Simulation summary

[r2SCAN+rVV10] AcAgO2 (space group R-3m, #166) (remark: without LO-TO splitting): ω_max(Γ) = 574 cm-1
[G0W0@r2SCAN] GaAsH2Cl2 (space group Imm2, #44), start: r²SCAN: smallest direct energy gap from single-shot GW with r²SCAN orbitals and eigenvalues = 5.01 eV, energy difference between the lowest direct and fundamental quasiparticle gaps (G₀W₀, r²SCAN starting point) = 0.06 eV
[r2SCAN+D4] LuSeI (space group Pmmn, #59): mass density = 6.16 g/cm³, formation energy ΔEcp relative to the most competing phases = -8 meV/atom
[r2SCAN] Tl3In3TeS2 (space group P31m, #157): ΔEf = -0.40 eV atom⁻¹